Calculated properties

At the DFT (r2SCAN) level, Co-doped Pbcn HfO2 (6.25 cat.% Co) with compensating O vacancies on 3.12% of O sites (fully relaxed Hf30Co2O62 supercell, one special quasi-random structure) (remark: not checked against measurements) shows a pseudocubic short-axis length of 4.897 angstrom, an intermediate pseudocubic lattice parameter of 5.227 angstrom and a maximum pseudocubic lattice parameter of 5.733 angstrom.
At the DFT (r2SCAN) level, an O vacancy near the interface of amorphous ZrO2 on amorphous Al2O3 (0.1 Å into the amorphous Al2O3 from interface 1, total charge 0, reaction: the O vacancy + H2 → 2 H on its cations) (remark: one path at one site in one model; more than one step, with one saddle converged; only H's modes are counted; not checked against measurements) shows a change in forward barrier height due to zero-point energy, for hydrogen of 0.002 eV, a change in forward barrier height due to zero-point energy, deuterated of 0.002 eV, a ΔZPE of the reverse barrier with hydrogen of -0.034 eV, a ZPE(transition state) − ZPE(final state) for deuterium of -0.024 eV, a zero-point energy of the products minus that of the reactants, with hydrogen of 0.037 eV and a ZPE correction to ΔE_rxn with D in place of H of 0.026 eV.
According to DFT-PBEsol, interstitial N at the (114)[1-10] symmetric tilt grain boundary in C11b MoSi2 (one solute atom per 0.81 nm²) (remark: not checked against measurements; the fracture surfaces are metastable) has a Rice-Wang embrittlement energy per solute atom, signed negative for embrittlers and positive for cohesion enhancers, solute at its lowest-energy site on either fracture surface of -1.76 eV.
According to r2SCAN+rVV10, perovskite-type SrTiO3 in which yttrium replaces 6 of the strontium atoms and aluminum replaces 6 of the titanium atoms in 8 formula units (one quasi-random structure, cell and atomic positions fully optimized) (remark: not checked against measurements) has an excess energy over a mechanical mixture of 0.25 perovskite SrTiO3 and 0.75 perovskite YAlO3 of 167.7 meV per formula unit.
At the a mean-field microkinetic model on rev-vdW-DF2 (worse than guessing on published processes) level, thermal ALD growth of Ir on Ir(111) with [(η⁵-C5H4Et)Ir(CO)2] in the first half-cycle and NH3 in the second (doses: 10 Pa for 2 s then 100 Pa for 10 s, with 5 s purges) (remark: this model missed its lab check; the precursor already loosens a ligand as it lands; the model has no sink for the precursor's carbon, so any that stays limits growth; self-limited growth; growth that counts as self-limited may still rise with the dose) shows a net Ir GPC at 400 °C of 27 atoms/nm².
According to transition-state theory on rev-vdW-DF2//r2SCAN+rVV10, the etch step (*Si)(*SiH)SiF2 + HF(g) + H2O(g) → (*SiH)SiF3 + *SiH + H2O(g) (HF breaking the Si-Si back bond, with H2O as the proton's relay; once the site has reacted with 1 HF) on hydrogen-terminated silicon (110) with one Si-H bond per top-layer atom (A_cell = 1.25 nm²) (remark: r2SCAN+rVV10 missed its lab check on barriers) has a log10 of the rate constant in s⁻¹ for reaction from the adsorbed state at 25 °C of -2.7, a log10 of the rate constant in s⁻¹ for reaction from the adsorbed state at 250 °C of 2.8 and a log10 of the rate constant in s⁻¹ for reaction from the adsorbed state at 600 °C of 5.6.
At the rev-vdW-DF2 level, I* + NH3* → HI* + NH2* on Ru/Si-terminated CsCl-type RuSi(110) shows a r(N···H) of the scissile bond in the transition structure of 1.85 angstrom, a length of the forming H-I bond in the transition state of 1.71 angstrom, a ν_imag of the transition state (magnitude, slab frozen) of 294 cm-1, a net charge on the adsorbate at the saddle point (Bader partitioning) of -0.50 e and a ΔZPE‡ (forward) of -0.19 eV.
At the PW6B95-D3(BJ)//ωB97X-D3(BJ) level, the gas-phase reaction H2O + Si(OH)3(Si(OH)3) → SiH(OH)3 + Si(OH)4 (second reactant: a molecular model of an oxygen vacancy, which is an Si-Si bond; surface modeled: silica) (remark: not checked against measurements) shows a ΔH‡(298 K) relative to separated reactants on the singlet surface of 117.9 kJ mol⁻¹.
According to transition-state theory on optB88-vdW//r2SCAN+rVV10, the reaction HfCp2Me2 → Hf(C5H5)2Me* + Me* (HfCp2Me2 = bis(cyclopentadienyl)dimethylhafnium) at a full inhibitor layer of ethanol (bound by EtOH → C2H5O* + ½ H2; 6.7 per nm²) on clean (110) surface of tungsten (cell footprint 1.48 nm², gas pressure set to 10 Pa) (remark: not checked against measurements; its electronic state is in doubt; the inhibitors move aside, over an unknown barrier; with estimated vibrations) has a log10(k/s⁻¹) from the adsorbed state at 250 °C of -23.6.
According to DD-PBE0 on HSE06 geometries, the N_{O}–F_{i} center in cubic In2O3 (charge -1, spin 1/2, about C1 symmetry, nucleus: In with 5 O at 2.14 to 2.29 Å and 1 N at 2.18 Å, 2.18 Å from the atom with the most spin) (remark: a lower, rearranged state exists; the sign means little, as η is near 1) has an e²Qq/h of ¹¹⁵In of 87.6 MHz.
At the ωB97M-V//ωB97X-D3(BJ) level, the gas-phase dissociative electron attachment e⁻ + GaMe2(hfac) → GaMe2⁻ + hfac (hfac: hexafluoroacetylacetonato) (remark: not checked against measurements) shows a thermodynamic threshold (T = 0 K) of 3.91 eV.
According to DFT (r2SCAN), an extra O atom in amorphous TiN (mean over cells) (remark: not checked against measurements; leaves out a cell with no converged saddle; a learned potential made the glass) has a zero-point correction to the activation energy of permeation (from triplet O2 gas) of 0.03 eV.